| Formula | Space group | Theory | Modulus of rigidity (Hill average) [GPa] | Young's modulus E in the Hill approximation [GPa] | Second-order elastic constant C11 [GPa] | Second-order elastic constant C12 [GPa] | Second-order elastic constant C13 [GPa] | Second-order elastic constant C33 [GPa] |
|---|---|---|---|---|---|---|---|---|
| tetragonal TlLi2I3 | P-4m2 | DFT-r2SCAN | 6.00 | 16.12 | 30.65 | 7.89 | 12.49 | 28.11 |